a-InZnO (In:Zn = 1:3), Zn atom (bonded to 4 O; 3.12 Å from the defect) at interstitial H (charge -1; as a hydroxyl; nearest metals Zn at 2.5 Å, Zn at 2.6 Å, Zn at 2.7 Å, Zn at 2.7 Å and In at 2.9 Å) | DFT-r2SCAN (remark: such values missed their lab check; a learned potential made the glass; it may ionize in a larger cell; metals trap two of the electrons, and in HSE06 such forms are almost never as stable as charge +1; includes a lasting rearrangement of the glass) | quadrupole coupling C_Q of ⁶⁷Zn 24.1 MHz | field-gradient asymmetry η 0.59
CuAl2 (I4/mcm), phosphorus atoms randomly occupying aluminum lattice sites, c = 11.9/100 per lattice site, or 18% relative to Al sites only | DFT-PBEsol (remark: many defects may have changed form on relaxing; not fully relaxed) | density of states at the Fermi level 0.29 states/(eV atom)
RuAl(110)/Pca2_1-Hf0.5Zr0.5O2(001)/RuAl(110) heterostructure under short-circuit boundary conditions, 8 cation planes thick, ordered alloy, CsCl-type RuAl strained to fit the film, abrupt single-domain model, polarization counted from cubic fluorite, with 1/2 O added and 1/2 H added for each outermost cation at its top interface, polarized toward the top interface | RPBE on r2SCAN+rVV10 geometries (remark: not checked against measurements) | out-of-plane electric field in the film (negative if it opposes the polarization) 1.4 MV/cm
Sr/Ti co-doped rocksalt AlN with 8.33% Sr and 8.33% Ti on the cation sites, unstressed, disorder represented by a single Al40Sr4Ti4N48 quasirandom cell | DFT-r2SCAN (remark: the same calculation in r2SCAN+rVV10 missed its lab check) | energy relative to the wurtzite phase 419.3 meV per formula unit
a-InGaO (In:Ga = 2:1), O atom (bonded to 2 In and 1 Ga; to 4 In without the defect; 3.55 Å from the defect) at interstitial H (charge -1; as a hydroxyl; nearest metals In at 2.4 Å, In at 2.5 Å, In at 2.5 Å, In at 2.6 Å and Ga at 3.0 Å) | DFT-r2SCAN (remark: not checked against measurements; a learned potential made the glass; metals trap two of the electrons, and in HSE06 such forms are almost never as stable as charge +1; includes a lasting rearrangement of the glass; without the cell's charged background, about 0.2 eV higher per unit of positive charge; with the core hole its sign may differ) | initial-state O 1s binding-energy shift (relative to its element's mean in the defect-free film) -0.61 eV | initial-state O 1s binding-energy shift (relative to the same atom without the defect) -0.59 eV
HfZrO4 (Pc), Sr on Hf's site next to Ti on Hf's site, an ordered alloy, in its lowest form at each charge | DFT-HSE06 (remark: not checked against measurements) | relaxation volume (charge -2, Fermi level at the valence band top) 12.1 Å³ | relaxation volume (charge -2, Fermi level at the conduction band bottom) 8.6 Å³ | slope of the formation energy with tensile biaxial strain in the (001) plane (charge -2, Fermi level at the valence band top) -198 meV/% | slope of the formation energy with tensile strain under uniaxial stress along [100] (charge -2, Fermi level at the valence band top) -38 meV/%
near-interface H interstitial in Al2O3/Si(001), 6.3 Å into the amorphous Al2O3 from interface 1, the upper (001) face of Si against Al2O3, bonded to 1 O at charge +1, bonded to 2 Al at charge -1 | DFT-r2SCAN (remark: one site in one model; shallow levels aren't counted; includes a wider rearrangement of the stack) | stable charge across the gap of Si 1 e
γ-InSe in space group R3m with Zn on 2% of its In sites, N(Zn) = 3.4×10²⁰ cm⁻³, bulk van der Waals crystal, ordered neutral dopants on the site next to 3 Se and 1 In in the layer's lower half along z, lattice fixed at undoped-host r2SCAN+rVV10 values, 3m site, without spin-orbit coupling | LAK on r2SCAN+rVV10 geometries (remark: the same calculation in HSE06 missed its lab check; another form is close in energy, and other methods may prefer it) | optical effective mass along c (undoped host with as many holes in rigid bands) 0.219 m_e | optical effective mass perpendicular to c (undoped host with as many holes in rigid bands) 1.44 m_e